Formula & Symmetry & Case & Functional & Result \\
\hline
GaBP2 & R3m & Zn substituting for Ga, under +1% of biaxial strain in the (0001) plane ({111} on the underlying cubic axes), 1 in 7 & DFT-PBE & lattice parameter a 3.581 angstrom; c lattice constant 17.75 angstrom; mean distance between the dopant and its 4 nearest neighbours 2.290 angstrom; change in average atomic volume 0.443 % \\
trigonal NiAgCu$_2$ & P3m1, no. 156 & - & DFT (r2SCAN) & lattice parameter a 2.633 angstrom; c lattice constant 8.491 angstrom; density 9.562 g cm⁻³; mean nearest-neighbour distance 2.523 angstrom; avg. distance from Ni to its 12 NNs 2.612 angstrom \\
tetragonal V$_5$S$_4$ & I4/m, no. 87 & nitrogen incorporated on the sulfur sublattice, 1 in every 12 substituted & DFT (r2SCAN) & lattice parameter a 8.869 angstrom; c lattice constant 3.142 angstrom; mean distance between the dopant and its 6 nearest neighbours 2.150 angstrom; change in average atomic volume -2.148 % \\
monoclinic Cd$_2$ZnTe$_3$ & Cm, no. 8 & antimony incorporated on the zinc sublattice, 1 in every 5 substituted & DFT-PBEsol & lattice parameter a 7.793 angstrom; b-axis length 13.60 angstrom; c lattice constant 4.624 angstrom; mean distance between the dopant and its 4 nearest neighbours 2.982 angstrom; change in average atomic volume 2.672 % \\
rhombohedral NaBiSSe & R3m, no. 160 & - & DFT-PBEsol & lattice parameter a 4.088 angstrom; c lattice constant 20.63 angstrom \\
orthorhombic TiF$_2$Cl$_2$ & Cmmm, no. 65 & - & PBE+D3(BJ) & lattice parameter a 3.906 angstrom; b-axis length 15.12 angstrom; c lattice constant 3.903 angstrom; density 2.259 g cm⁻³; mean nearest-neighbour distance 2.066 angstrom; average distance between each Cl atom and its closest neighbour 2.236 angstrom \\
wurtzite CdSe & P63mc & As substituting for Se, 1 in 18 & DFT-PBEsol & lattice parameter a 4.301 angstrom; c lattice constant 7.042 angstrom; mean distance between the dopant and its 4 nearest neighbours 2.574 angstrom; change in average atomic volume -0.154 % \\
trigonal GeBi$_3$SbTe$_7$ & P3m1, no. 156 & selenium incorporated on the tellurium sublattice (site 6 of 7), 1 in every 21 substituted & rev-vdW-DF2 & lattice parameter a 4.358 angstrom; c lattice constant 23.72 angstrom; mean distance between the dopant and its 3 nearest neighbours 2.907 angstrom; change in average atomic volume -0.760 % \\
hexagonal VW$_2$N$_3$ & P-6m2, no. 187 & - & DFT-PBEsol & lattice parameter a 2.817 angstrom; c lattice constant 8.333 angstrom \\
BiSbSeTe$_2$ & - & 2D form & DFT (r2SCAN) & lattice parameter a 4.261 angstrom; b-axis length 7.408 angstrom; mean nearest-neighbour distance 2.962 angstrom; thickness d from the bottommost to the topmost atom 7.166 angstrom; avg. distance from Se to its 6 NNs 3.077 angstrom \\
cubic YTh$_3$ & Pm-3m, no. 221 & - & DFT (r2SCAN) & lattice parameter a 5.058 angstrom \\
monoclinic Pt$_3$PdSi$_4$ & Pm, no. 6 & - & DFT-PBEsol & lattice parameter a 5.562 angstrom; b-axis length 3.582 angstrom; c lattice constant 5.944 angstrom \\
rock-salt SnSe & Fm-3m & Ge substituting for Sn, 1 in 16 & DFT-PBEsol & lattice parameter a 5.934 angstrom; mean distance between the dopant and its 6 nearest neighbours 2.900 angstrom; change in average atomic volume -0.651 % \\
cubic Ir$_4$In$_5$Ga$_3$ & P-43m, no. 215 & - & DFT (r2SCAN) & lattice parameter a 6.193 angstrom \\
tetragonal Zr$_2$FeB$_2$ & P4/mbm, no. 127 & carbon incorporated on the boron sublattice, 25% C substitution & DFT-PBE & lattice parameter a 6.051 angstrom; c lattice constant 3.408 angstrom; average distance from the impurity site to its closest neighbour 1.675 angstrom; change in average atomic volume -1.738 % \\
Cd2Zn2SeTe3 & R3m & S substituting for Se, 1 in 4 & DFT-PBE & lattice parameter a 4.436 angstrom; c lattice constant 43.58 angstrom; mean distance between the dopant and its 4 nearest neighbours 2.611 angstrom; change in average atomic volume -0.817 % \\